DFT results

Task: estimate the HSE06 result for Al on La's site next to Y on La's site in hexagonal La2O3 (P-3m1) (charge +1, spin 1/2, about C1 symmetry, nucleus: La with 7 O at 2.33 to 3.17 Å, 3.17 Å from the atom with the most spin) (remark: a lower, rearranged state exists; the isotropic part lacks core polarization).
Answer: eigenvalue of the ¹³⁹La hyperfine interaction tensor with the smallest absolute value -4.39 MHz, principal ¹³⁹La hyperfine coupling of second-largest magnitude -10.4 MHz and largest-magnitude principal value of the HFC tensor A(¹³⁹La) -10.5 MHz